DFT results

r²SCAN+rVV10 predicts that S/Ge(100), coverage 0.8 S nm⁻², adsorbed on the clean p(2×2) buckled-dimer reconstruction (1.28 nm² surface cell) (remark: this method missed its lab check on level shifts) has a valence band edge of the top half of the slab, referenced to the vacuum level of -5.23 eV and a LUMO energy of the top half of the slab with respect to the vacuum level of -4.74 eV.